First-principles data

r2SCAN gives LaZrCu (001) (space group Cmcm) (t_film = 9.9 Å) an electronic DOS in a window of about ±0.2 eV centered on the Fermi energy of 1.030 states/eV per atom. r2SCAN predicts that a (101) slab of NiAu2Zn3 (ca. 9 Å thick, in the ordered crystal's own setting, outermost Au sites occupied by Pt) (remark: doubtful) has an electronic DOS in a window of about ±0.2 eV centered on the Fermi energy of 0.327 states/eV per atom. MS1 predicts that the (100) surface of Mg2IrSi2 (space group P4/mbm) (9.3 Å film) has an electronic DOS in a window of about ±0.2 eV centered on the Fermi energy of 0.391 states/eV per atom. r2SCAN+rVV10 gives Co3Ni3Cu (0001) (space group P63/m) (t_film = 10.0 Å) an electronic DOS in a window of about ±0.2 eV centered on the Fermi energy of 0.946 states/eV per atom, a degree of spin polarisation around EF of -67.31 % and a highest spin moment of any atom of 2.040 μ_B. PBEsol gives VWTaC3 (space group P3m1) an electronic DOS in a window of about ±0.2 eV centered on the Fermi energy of 0.483 states/eV per atom, a Voigt–Reuss–Hill shear modulus of 210.8 GPa, an E_Hill of 526.1 GPa, an elastic constant C11 of 621.8 GPa, an elastic constant C12 of 184.6 GPa and an elastic constant C13 of 239.6 GPa. PBEsol predicts that AgSn2Bi (001) (space group Cmcm) (t_film = 4.3 Å) has an electronic DOS in a window of about ±0.2 eV centered on the Fermi energy of 0.455 states/eV per atom. r2SCAN predicts that a (10-10) film of Ni2InGa2 (about 11 Å thick (on the ordered crystal's own axes), with Pb for the outermost Ga) has an electronic DOS in a window of about ±0.2 eV centered on the Fermi energy of 0.529 states/eV per atom. r2SCAN+SOC predicts that the (10-10) surface of HfPdIn (space group P-62m) (13.1 Å film) has an electronic DOS in a window of about ±0.2 eV centered on the Fermi energy of 0.604 states/eV per atom. PBEsol gives BaZn2Sb2 (space group P-3m1) an electronic DOS in a window of about ±0.2 eV centered on the Fermi energy of 0.050 states/eV per atom. PBEsol gives MnCo3 (space group I4/mmm) (remark: doubtful) an electronic DOS in a window of about ±0.2 eV centered on the Fermi energy of 1.262 states/eV per atom, a Voigt–Reuss–Hill shear modulus of 155.3 GPa, an E_Hill of 372.7 GPa, an elastic constant C11 of 338.4 GPa, an elastic constant C12 of 135.7 GPa and an elastic constant C13 of 145.1 GPa. LDA gives Ba2CuO3 (space group Immm) an electronic DOS in a window of about ±0.2 eV centered on the Fermi energy of 0.119 states/eV per atom. PBEsol predicts that Au4Ag4Sn (110) (space group I4/mmm) (t_film = 6.3 Å) (remark: doubtful) has an electronic DOS in a window of about ±0.2 eV centered on the Fermi energy of 0.393 states/eV per atom. r2SCAN predicts that Pd2In (001) (space group Pnma) (t_film = 12.4 Å) has an electronic DOS in a window of about ±0.2 eV centered on the Fermi energy of 0.338 states/eV per atom. r2SCAN gives Ru5Ni (space group R32) an electronic DOS in a window of about ±0.2 eV centered on the Fermi energy of 0.945 states/eV per atom. r2SCAN predicts that a (110) slab of MoIr (~10 Å thick ({100} of the parent cubic lattice), outermost Ir replaced by Co) has an electronic DOS in a window of about ±0.2 eV centered on the Fermi energy of 0.759 states/eV per atom and a degree of spin polarisation around EF of -20.75 %. N12 predicts that MgLaIrSi2 (space group I-4m2) has an electronic DOS in a window of about ±0.2 eV centered on the Fermi energy of 0.434 states/eV per atom, a Voigt–Reuss–Hill shear modulus of 78.21 GPa, an E_Hill of 196.6 GPa, an elastic constant C11 of 197.2 GPa, an elastic constant C12 of 103.8 GPa and an elastic constant C13 of 95.18 GPa. r2SCAN predicts that the (110) surface of Ta3Mo4Cr (space group P4/mmm) (8.9 Å film) has an electronic DOS in a window of about ±0.2 eV centered on the Fermi energy of 0.741 states/eV per atom. r2SCAN+SOC predicts that TaV5W4 (space group P4/mmm) has an electronic DOS in a window of about ±0.2 eV centered on the Fermi energy of 1.038 states/eV per atom. HSEsol gives CaAg2In (110) (space group Fm-3m) (t_film = 7.3 Å) (remark: doubtful) an electronic DOS in a window of about ±0.2 eV centered on the Fermi energy of 0.369 states/eV per atom. PBEsol gives the (100) surface of Ga7Al3 (space group C2/m) (14.8 Å film) an electronic DOS in a window of about ±0.2 eV centered on the Fermi energy of 0.401 states/eV per atom. PBEsol gives Co3Al2Si (110) (space group P4/mmm) (t_film = 7.9 Å) an electronic DOS in a window of about ±0.2 eV centered on the Fermi energy of 0.455 states/eV per atom, a degree of spin polarisation around EF of 7.77 % and a highest spin moment of any atom of 0.234 μ_B. WC gives VMo4 (001) (space group C2/m) (t_film = 5.3 Å) an electronic DOS in a window of about ±0.2 eV centered on the Fermi energy of 0.992 states/eV per atom. LDA gives TaTcIrAl (110) (space group F-43m) (t_film = 6.5 Å) an electronic DOS in a window of about ±0.2 eV centered on the Fermi energy of 0.820 states/eV per atom. HSE06 gives Pt2CuZn (100) (space group I4/mmm) (t_film = 5.9 Å) an electronic DOS in a window of about ±0.2 eV centered on the Fermi energy of 0.351 states/eV per atom. BEEF-vdW gives the (10-10) surface of La3PdSn3Ge2 (space group P-62m) (13.2 Å film) (remark: doubtful: the cells may differ in a second way, such as a distortion that only some of them made, so their differences needn't come from the stated change) an electronic DOS in a window of about ±0.2 eV centered on the Fermi energy of 0.500 states/eV per atom. r2SCAN+SOC gives Ta2NbWC2 (11-20) (space group P3m1) (t_film = 9.3 Å) an electronic DOS in a window of about ±0.2 eV centered on the Fermi energy of 0.589 states/eV per atom. LDA gives ScAgZn2 (110) (space group Fm-3m) (t_film = 4.5 Å) an electronic DOS in a window of about ±0.2 eV centered on the Fermi energy of 0.665 states/eV per atom. r2SCAN predicts that ZrAgAl (11-20) (space group P63/mmc) (t_film = 4.5 Å) has an electronic DOS in a window of about ±0.2 eV centered on the Fermi energy of 0.895 states/eV per atom. HSE06 gives TaReSi (space group P-62m) an electronic DOS in a window of about ±0.2 eV centered on the Fermi energy of 0.521 states/eV per atom. HSE06 gives La2RhSe (11-20) (space group R-3m) (t_film = 8.2 Å) an electronic DOS in a window of about ±0.2 eV centered on the Fermi energy of 0.548 states/eV per atom. WC gives TaNiCu (11-20) (space group P-6m2) (t_film = 8.3 Å) an electronic DOS in a window of about ±0.2 eV centered on the Fermi energy of 0.944 states/eV per atom. PBEsol predicts that Sc3Ni2Ga (space group P4/mmm) has an electronic DOS in a window of about ±0.2 eV centered on the Fermi energy of 0.662 states/eV per atom.